First-principles data

Q: What does DFT (r2SCAN) give for GeZnSi2O6 [P3m1]?
A: The median optical excitation energy is 6.952 eV.

Q: What does HSE06+BSE give for SbGaO2Se [P4mm] (+1.5% biaxial strain in the (001) plane)?
A: The median optical excitation energy is 4.516 eV.